First-principles data

Task: estimate the r2SCAN-D4//ωB97X-D3(BJ) result for the gas-phase dissociative ionization e⁻ + MgH(vinyl) → MgH⁺ + C2H3 + 2 e⁻ (remark: not checked against measurements).
Answer: thermochemical threshold at 0 K 9.85 eV

Q: What does ωB97M-V//ωB97X-D3(BJ) give for the gas-phase dissociative electron attachment e⁻ + Si(OH)(OEt)2 → Si(OH)(OEt) + OEt⁻ (remark: not checked against measurements)?
A: The thermochemical threshold at 0 K is 1.04 eV.

Task: estimate the r2SCAN-D4//ωB97X-D3(BJ) result for the gas-phase dissociative ionization e⁻ + GaMe2(OSiH3) → GaMe2 + SiH3O⁺ (rearranged) + 2 e⁻ (remark: not checked against measurements).
Answer: thermochemical threshold at 0 K 11.10 eV

Task: estimate the PBE0-D3(BJ)//ωB97X-D3(BJ) result for the electron-impact fragmentation of SnBr3I gas into the cation SnBr3⁺ and the atomic anion I⁻ (remark: not checked against measurements).
Answer: thermochemical threshold at 0 K 7.63 eV

Q: What does B2GP-PLYP-D3(BJ)//ωB97X-D3(BJ) give for the gas-phase dissociative ionization e⁻ + RhCp(C2H4) → RhCp⁺ + C2H4 + 2 e⁻ (remark: not checked against measurements)?
A: The thermochemical threshold at 0 K is 8.55 eV.

Task: estimate the CCSD(T)//ωB97X-D3(BJ) result for the gas-phase dissociative electron attachment e⁻ + SiF(OEt) → SiF + OEt⁻ (remark: not checked against measurements).
Answer: thermochemical threshold at 0 K 3.36 eV

Task: estimate the B2GP-PLYP-D3(BJ)//ωB97X-D3(BJ) result for fragmentation of a free MnH molecule into atomic manganese and the H⁻ anion upon electron capture (remark: not checked against measurements; a ground state's spin is unsure).
Answer: thermochemical threshold at 0 K 0.93 eV

Q: What does PBE0-D3(BJ)//ωB97X-D3(BJ) give for the gas-phase ion-pair formation e⁻ + InCl3(CO) → InCl2(CO)⁺ + Cl⁻ + e⁻ (remark: not checked against measurements)?
A: The thermochemical threshold at 0 K is 7.86 eV.